{"formula": "ordered Sn0.25Si0.25Ge0.5", "sg": "Pm, #6", "xc": "GFN1-xTB (tight binding)", "total energy with respect to the Pm configuration with 56% unlike-atom pairs [meV per atom]": -1.806}